DFT results

Q: What does r2SCAN meta-GGA give for Li3CuAl2O6 in C2/m?
A: The hole effective mass m_h* at 2° from [100] is 4.6 mₑ, the effective hole mass parallel to b is 4.7 mₑ and the m* of holes at 2° from the normal to (001) is 41 mₑ.

Q: What does r2SCAN+rVV10 give for Cs₂MgSnBr₆ in Fm-3m, No. 225?
A: The formation energy per atom is -1.6 eV per atom.